Computed values

* Sc6OsTe2 (scandium osmium telluride) (P-62m): GGA-PBEsol near-Fermi-level density of states (DOS, window half-width ≈ 0.4 eV) 0.932 states/eV per atom
* D022 titanium trialuminide (I4/mmm): HSE12s near-Fermi-level density of states (DOS, window half-width ≈ 0.4 eV) 0.364 states/eV per atom